Simulation summary

| crystal | space group | method | result |
|---|---|---|---|
| Y4CPS2 | P2/m | DFT (r2SCAN) | real permittivity ε′ at 633 nm 7.7; imaginary part of the relative permittivity at 633 nm 4.4 |
| Mg4Ba | I4/mmm | DFT (r2SCAN) | distance between nearest magnesium atoms 2.90 Å; Ba–Mg nearest-neighbor distance 3.56 Å |
| PtLaSr2O6 | Fm-3m | DFT (r2SCAN) | volume magnetization μ0M 0.076 T; Fermi-level spin polarization -87 % |
| K2In2B2P4O18H2 | P-1 | DFT (r2SCAN) | absolute value of the nuclear quadrupole coupling constant of indium 29.0 MHz; frequency of the uppermost In NQR line 4.66 MHz; electric field gradient (EFG) Vzz at hydrogen nuclei 4.11 ×10²¹ V/m²; ηQ(H) 0.12; absolute value of the nuclear quadrupole coupling constant of hydrogen 0.284 MHz; frequency of the uppermost H NQR line 0.221 MHz |
| InZr3N | R-3c | DFT (r2SCAN) | atomic volume 18.3 Å^3/atom |
| Mn3Sr4O8Cl2 | I4/mmm | r2SCAN+U shifted to the HSE06 gap | calculated absorption threshold measured from the band-gap energy 0.74 eV; direct optical absorption onset E_onset at 10 μm⁻¹ 2.91 eV; α_dir(589 nm) 0.12 per μm; ideal PCE at 0.5 μm absorber thickness (direct transitions only) 11.5 % |
| EuTi(BO3)2 | R-3 | DFT (r2SCAN) | 5d-projected electron count per Eu site in the occupied bands 0.8; barycentre of the filled part of the Eu 5d band referenced to the valence band edge Ev -6.26 eV; 4f-projected electron count per Eu site in the occupied bands 6.8; barycentre of the filled part of the Eu 4f band referenced to the valence band edge Ev -0.22 eV; 3d-projected electron count per Ti site in the occupied bands 1.9; barycentre of the filled part of the Ti 3d band referenced to the valence band edge Ev -6.34 eV |
| TiV5Sn2 | P-4m2 | DFT (r2SCAN) | atomic volume 16.2 Å^3/atom |
| AuNb | Cmme | DFT (r2SCAN) | optical reflectivity R at 450 nm 59 %; optical reflectivity R at 550 nm 56 %; optical reflectivity R at 633 nm 60 %; optical reflectivity R at 650 nm 61 % |
| TaO2F | Cc | DFT (r2SCAN) | E_coh with spin-orbit coupling 6.76 eV/atom |
| Sr4Si2O7F2 | P2_1/c | r2SCAN shifted to the HSE06 gap | direct optical absorption onset E_onset at 1 μm⁻¹ 6.73 eV; calculated absorption threshold measured from the band-gap energy 0.64 eV; direct optical absorption onset E_onset at 10 μm⁻¹ 7.55 eV; α_dir(589 nm) 0.00 per μm; ideal PCE at 0.5 μm absorber thickness (direct transitions only) 0.0 % |
| NiPbK2O4 | C2 | r2SCAN+U | calculated smallest direct gap 0.98 eV; calculated Eg^SOC 0.99 eV |